Calculated properties

According to r2SCAN ΔSCF on r2SCAN+rVV10 geometries, a surface In atom (bonded to 5 O, and to O of the adsorbate; 1.4 Å below the adsorbate-free surface's top heavy atom; one of 2 alike) beside the adsorbed product of the step OH* + AcOH → OAc* + H2O on hydroxylated bixbyite In2O3(111) surface with 3.4 bridging OH groups per nm² (θ = 0.56 nm⁻²) (remark: the product may have lower forms) has a core-level In 3d5/2 binding-energy shift (relative to the substrate's own line) of 0.12 eV, an initial-state part of the In 3d5/2 shift (relative to the substrate's own line) of -0.01 eV and a final-state (screening) part of the In 3d5/2 shift (relative to the substrate's own line) of 0.13 eV.